DFT results

CS₂Se₃Y₆ [No. 12], (010) surface, 5.8 Å film; HSE06; N(E) within ~0.2 eV of E_F 0.412 states/eV per atom
CdO [No. 194]; LDA; N(E) within ~0.2 eV of E_F 0.156 states/eV per atom; avg. Fermi velocity v_F 1.737 10⁵ m/s
C₅Hf₄Zr [No. 139], (110) surface, 4.6 Å film; r2SCAN; N(E) within ~0.2 eV of E_F 0.114 states/eV per atom
Fe5Co3PdNi [P4mm], (110) surface, 7.6 Å film; HISS; N(E) within ~0.2 eV of E_F 0.176 states/eV per atom; largest local magnetic moment (spin contribution) 3.513 μ_B
AlW, film, in (001) orientation,, about 12 Å thick ({100} on the underlying cubic axes), with Cu for the outermost Al; mTASK; N(E) within ~0.2 eV of E_F 0.896 states/eV per atom
Ir₅MoV₄ [No. 123], (110) surface, 5.8 Å film; r2SCAN+SOC; N(E) within ~0.2 eV of E_F 1.109 states/eV per atom
GaPdRuZn [No. 216], (110) surface, 6.4 Å film; r2SCAN+rVV10; N(E) within ~0.2 eV of E_F 0.611 states/eV per atom
LaPdSi [No. 109], (110) surface, 12.0 Å film; r2SCAN; N(E) within ~0.2 eV of E_F 0.490 states/eV per atom
MoPdPt [No. 44], (110) surface, 11.2 Å film; r2SCAN; N(E) within ~0.2 eV of E_F 0.845 states/eV per atom
B₃W₂ [No. 44], (100) surface, 6.1 Å film; HSE06; N(E) within ~0.2 eV of E_F 0.180 states/eV per atom
CuHfRhZn [No. 216], (110) surface, 8.7 Å film; HSE06; N(E) within ~0.2 eV of E_F 0.384 states/eV per atom
Ru₂V₅ [No. 12], (100) surface, 9.3 Å film; r2SCAN; N(E) within ~0.2 eV of E_F 0.993 states/eV per atom
NbW4Mo2 [Fmm2], (100) surface, 7.9 Å film; PBEsol; N(E) within ~0.2 eV of E_F 0.876 states/eV per atom
AsHfRh [No. 62], (010) surface, 7.8 Å film; r2SCAN; N(E) within ~0.2 eV of E_F 0.497 states/eV per atom
Nb₃Te₂ [No. 139]; HSE06+D3(BJ); N(E) within ~0.2 eV of E_F 0.343 states/eV per atom
Fe3Ge [Fm-3m], (110) surface, 8.0 Å film; PBEsol; N(E) within ~0.2 eV of E_F 0.921 states/eV per atom; spin polarization near the Fermi level -36.39 %; largest local magnetic moment (spin contribution) 2.634 μ_B